wurtzite ZnO (space group P63mc), -1.2% isotropic strain within the (10-10) plane by DD-r2SCANH => calculated smallest direct gap 3.341 eV; vs observed: unstrained ZnO (wurtzite, P63mc): band gap 3.4 eV (300 K)
2H-WSe2 (space group P63/mmc) by DD-RSH-CAM+SOC => calculated smallest direct gap 1.784 eV; vs observed: smallest direct gap 1.73 eV (2H)